Calculated properties

We ran mBEEF on rock-salt HgSe [Fm-3m] (pressure: 4.5 GPa) and found that its density of states within about 0.2 eV of the Fermi energy is 0.483 states/eV per atom and its Fermi velocity averaged over the Fermi surface is 6.927 10⁵ m/s.
When CuAg2NbS3Te [Cc] is calculated with DFT (PBEsol), the atomic volume is 24.7 Å³ per atom.